{"formula": "amorphous phase of InGaZnO₄ (3 K/ps quench)", "case": "O atom (bonded to 1 In and 2 Zn; 2.26 Å from the defect) at an O vacancy (charge +2; the missing O was bonded to 1 In, 1 Ga and 2 Zn; nearest metals Zn at 2.1 Å, In at 2.2 Å, Zn at 2.3 Å, Ga at 2.6 Å and Ga at 3.6 Å)", "xc": "HSE06 on r2SCAN geometries", "remark": "such values missed their lab check; a learned potential made the glass; includes a lasting rearrangement of the glass", "¹⁷O C_Q [MHz]": 5.15}